crystal, symmetry, theory, result
tetragonal MnGeON, P4/nmm, r²SCAN+rVV10, net moment 0.00 μB/atom
rhombohedral AlCuSe2, R3m, r2SCAN meta-GGA, nearest neighbours (Al–Se) 2.30 Å; nearest neighbours (Cu–Se) 2.35 Å